Simulation summary

Crystal	Space group	Theory	Mean nearest-neighbour (NN) distance of aluminum for a coordination number of 2 [Å]
Al2Ga2N2PSb	Amm2	DFT-r2SCAN	1.987